InB2N3 [P-6m2], on the lattice of GaB2N3
functional: rev-vdW-DF2
calculated band gap E_g: 0.00 eV

ZrTiCo2Sb2 [P-4m2]
functional: HSE03
calculated band gap E_g: 1.29 eV

Ni4Co2FeMn [Pmm2], uniaxial strain ∥ [001]: +3.6%
functional: DFT-PBEsol
calculated band gap E_g: 0.00 eV

beta-Si3N4
functional: HSEsol
calculated band gap E_g: 5.68 eV
measured: Si3N4 (amorphous): band gap 5.0 eV (298 K)

Li2CdSiO4 [C2/m], +2.4% biaxial strain in the (001) plane
functional: DFT (LDA)
calculated band gap E_g: 2.33 eV

Mg2CaSb2 [P-3m1]
functional: HSE06@PBE
calculated band gap E_g: 1.32 eV

Bi2S3 [R-3m]
functional: AM05
calculated band gap E_g: 0.50 eV
measured: Bi2S3 (Pnma): band gap 1.3 eV (298 K)

HgPb3Se4 [R-3m]
functional: DFT-PBE
calculated band gap E_g: 0.39 eV

AlGaN2 [P3m1], at 12 gigapascals
functional: HSE06@PBE
calculated band gap E_g: 4.70 eV

Hg2Pb2S3Se [P3m1], at 1.5 gigapascals
functional: HSE06@PBE
remark: doubtful: the step to a band edge, which was taken from another method's bands, may not hold here
calculated band gap E_g: 1.07 eV

Sn2GeSi2 [R3m]
functional: PW91
calculated band gap E_g: 0.00 eV

SnAu2Tl2S4 [Ibam]
functional: HSEsol
calculated band gap E_g: 1.62 eV